First-principles data

When a vacuum-separated HfO₂ (1̄11) slab containing 6 cation layers and constructed from the monoclinic structure (space group P21/c) (2 Hf of the outermost cation layer replaced by Lu, with 1 O vacancy, per 44 Å² cell, no adsorbates) is calculated with one-shot HSE06 on r²SCAN+rVV10 orbitals and geometries (remark: not checked against measurements), the solution energy (taking up bixbyite Lu2O3 and giving off monoclinic HfO2) is -0.186 eV per Lu.